With r2SCAN+rVV10, we obtain for the etch step (*Si)GeHCl2 + HF(g) + H2O(g) → *SiH + GeHCl2F(g) + H2O(g) (HF breaking the last Ge-Si back bond, with H2O as the proton's relay) on Si(111) with a single hydrogen atom chemisorbed on each first-layer silicon atom (A_cell = 1.15 nm²) a ΔZPE‡ (relative to the adsorbed state) of -0.07 eV, a ΔZPE (separated reactants → TS) of 0.09 eV, a ΔE_ZPE (coadsorption of both molecules, before reaction) of 0.16 eV and a ZPE contribution to the overall reaction energy (reactants and products both separated) of 0.01 eV. With r2SCAN+rVV10, we obtain for the reaction O-Hf(C5H5)(NMe2)2* + H2 → O-HfH(C5H5)(NMe2)* + HNMe2 (co-reactant's ligand exchange; following O-H* + HfCp(NMe2)3 → O-Hf(C5H5)(NMe2)2* + HNMe2; the grafted Hf is bonded to one O of the surface) on SiO2(101) surface (α-cristobalite) bearing 4.9 OH/nm² as single silanols (in-plane supercell area 1.63 nm²) a ΔZPE‡ (transition state minus adsorbed state) of 0.05 eV, a ZPE(TS) − ZPE(separated reactants) of 0.12 eV and a ZPE(adsorbed state before reaction) − ZPE(separated reactants) of 0.07 eV. Calculations on the etch step (*Si)2(*SiH)GeH + H2O(g) → (*Si)(*SiH)GeH(OH) + *SiH (H2O breaking the Ge-Si back bond) on H-terminated Si0.5Ge0.5(100)-(2×1) surface with one H per dimer atom (Ge site with initial d(Ge–H) = 1.54 Å and d(Ge–Si) = 2.40, 2.41, 2.44 Å, 1.22 nm² supercell) with r2SCAN+rVV10 (remark: one random arrangement of the alloy) yield a zero-point energy correction to the activation barrier, relative to the adsorbed state of -0.08 eV, a ΔZPE of the transition state relative to the separated reactants of -0.02 eV, a ZPE correction to E_ads before reaction of 0.06 eV and a zero-point vibrational energy correction to the reaction energy, separated reactants to product of 0.00 eV.